First-principles data

When Ga substituting for Au (next to 3 In and 6 Lu) in LuAuIn (P31m) (1 in 9) is calculated with DFT (PBEsol) (remark: doubtful), the substitutional energy is 0.94 eV. When a (10-10) film of CaLa2Te3 (about 12 Å thick ({211} on the underlying cubic axes), with Lu for the outermost La) is calculated with DFT (PBEsol), the average DOS within approximately ±0.2 eV of the Fermi level is 0.681 states/eV per atom. When the (0 0 1) surface of Pt-Au-Cu compound PtAu$_{5}$Cu$_{6}$ (Immm) (5.9 Å slab) is calculated with r2SCAN+SOC, the calculated E$_{g}$ is 0.00 eV. When Cl substituting for Se (site 4 of 6) in BiSb3Se6 (P21/m) (1 in 24) is calculated with hybrid DFT (HSE06) (remark: doubtful: it includes the strain energy of another functional's geometry), the substitutional energy is 0.06 eV. When a Co-on-Ni substitution ($\mathrm{Co_{Ni}}$) in Ti$_{5}$Ni$_{4}$P$_{4}$ (titanium nickel phosphide) (P$\bar{1}$) (1 out of 8) is calculated with BEEF-vdW (remark: doubtful: it includes the strain energy of another functional's geometry), the substitutional energy is 0.15 eV. We ran MACE-MPA-0 (machine-learned potential) on LaLuO$_{3}$ (lanthanum lutetium oxide) (R$\bar{3}$) and found that its volume per atom is 15.5 Å3/atom. When an In-on-Sc substitution ($\mathrm{In_{Sc}}$) in Y$_{2}$Sc$_{2}$GaN$_{5}$ (yttrium scandium gallium nitride) (R$\bar{3}$m) (1 out of 6) is calculated with PET-OMat-S (machine-learned potential), the substitutional energy is 4.50 eV. When a (10$\bar{1}$0) surface slab of W-Cr compound WCr$_{2}$ (~8 Å thick, outermost Cr replaced by Fe) is calculated with DFT (PBEsol), the average DOS within approximately ±0.2 eV of the Fermi level is 1.390 states/eV per atom, the spin polarization near the Fermi level is 4.93 % and the maximum spin magnetic moment on a single atom is 2.278 μB. We ran PBEsol+DMFT on BaNiGe$_{3}$ (barium nickel germanide) (Fmm2) and found that its largest screened d-shell local moment in the paramagnetic phase is 0.036 μB, its highest instantaneous on-site magnetic moment of the d electrons is 0.976 μB and its quasiparticle mass enhancement 1/Z is 1.102. We ran r2SCAN+D3(BJ)-ATM on a Ge-on-Ga substitution ($\mathrm{Ge_{Ga}}$) in Sc-Ru-Ga compound ScRu$_{2}$Ga$_{2}$ (P4/mbm) (1 out of 12) and found that its average DOS within approximately ±0.4 eV of the Fermi level is 0.397 states/eV per atom. When the (1 1 0) surface of Au$_{2}$Cu$_{8}$Ge (gold copper germanide) (C2/m) (9.6 Å slab) is calculated with HISS, the vacuum work function is 4.42 eV. We ran hybrid DFT (HSE06) on a Si-on-Ga substitution ($\mathrm{Si_{Ga}}$) in Ba-Zn-Ga compound BaZnGa (P$\bar{6}$m2) (1 out of 8) and found that its average DOS within approximately ±0.4 eV of the Fermi level is 0.567 states/eV per atom. When a neutral S vacancy defect ($\mathrm{Vac_{S}}$) in barite (BaSO$_{4}$) (48-atom cell, μ$_{i}$ = μ$_{i}$(pure element)) is calculated with MACE-MPA-0+D3(BJ) (machine-learned potential), the formation energy is 14.07 eV. We ran hybrid DFT (HSE06) on the (0 1 0) surface of Zr$_{2}$NiS$_{4}$ (zirconium nickel sulfide) (Cm) (5.5 Å slab) and found that its ionization potential (IP) is 5.13 eV. When Rb3TlTa2S2Br10 (Pmm2) is calculated with TPSS (remark: doubtful), the m$_{h}$* (harmonic average over directions) is 1.302 m_0. When chalcopyrite SnZnSb$_{2}$ is calculated with DFT (LDA), the ΔH$_{f}$ is -0.03 eV atom⁻¹. When a Ge-on-Al substitution ($\mathrm{Ge_{Al}}$) (site 3 of 5) in Sr-Mg-Al compound Sr$_{2}$MgAl$_{7}$ (P$\bar{4}$m2) (1 out of 28) is calculated with DFT (r2SCAN), the lattice constant a is 4.470 Å, the c lattice constant is 11.41 Å, the mean dopant–neighbour distance over the 4 closest atoms is 2.671 Å and the ΔV$_{atom}$/V$_{atom}$ is 0.032 %. When the (1 1 0) surface of Hf-Pt-Pd compound Hf$_{2}$Pt$_{3}$Pd (P4mm) (4.8 Å slab) is calculated with hybrid DFT (HSE06) (remark: doubtful: it includes the strain energy of another functional's geometry), the surface energy per unit area is 1.56 J m-2. We ran hybrid DFT (HSE06) on neutral antisite Tl on the Cr sublattice ($\mathrm{Tl_{Cr}}$) in BaTl$_{2}$Cr$_{2}$O$_{8}$ (barium thallium chromium oxide) (R$\bar{3}$m) (26 atoms/cell) (remark: doubtful) and found that its total magnetization of the cell is 1 μB and its maximum spin magnetic moment on a single atom is 0.251 μB. We ran r2SCAN+SOC on a neutral Pd vacancy defect ($\mathrm{Vac_{Pd}}$) in Ca-Pd-Ag compound Ca$_{3}$Pd$_{2}$Ag (P4/mmm) (24 atoms/cell) and found that its average DOS within approximately ±0.4 eV of the Fermi level is 0.417 states/eV per atom. We ran r2SCAN+D3(BJ) on neutral Li in an interstitial position ($\mathrm{Li_{i}}$) in HfSn$_{2}$S$_{6}$ (hafnium tin sulfide) (P$\bar{3}$m1) (36-atom cell, μ$_{i}$ = μ$_{i}$(pure element)) and found that its formation energy is -1.83 eV. We ran r2SCAN+rVV10 on Cd$_{2}$OTe (I$\bar{4}$2d) and found that its volume per atom is 23.4 Å3/atom. We ran DFT (r2SCAN) on Ga$_{6}$InAlAs$_{2}$Sb$_{6}$ (Cm) and found that its crystallographic density D$_{x}$ is 5.304 g/cm^3, its mean nearest-neighbour distance is 2.593 Å, its lattice constant a is 29.29 Å, its unit cell dimension b is 4.286 Å, its c lattice constant is 7.427 Å and its conventional unit cell angle β is 104.7 deg. When the (11$\bar{2}$0) surface of Nb$_{4}$NiInC$_{2}$ (niobium nickel indium carbide) (P$\bar{6}$m2) (6.2 Å slab) is calculated with MACE-MPA-0 (machine-learned potential), the surface energy per unit area is 1.94 J m-2.